Simulation summary

formula; case; functional; remark; XPS chemical shift of Hf 4f7/2 vs. Hf bonded to 4 Cl in HfCl₄(g) [eV]
bare amorphous Al2O3; "Hf atom (in Cl3Hf; bonded to 3 Cl, and to 2 O of the surface) of reacted HfCl4 (split into Cl3Hf (on Al and O) and Cl (on Al)), coverage 0.90 per nm²"; PBEsol ΔSCF on r2SCAN+rVV10 geometries; "not checked against measurements; one small patch, and a learned potential made the glass; other products may be lower; less sure for a transition metal in a compound"; -0.80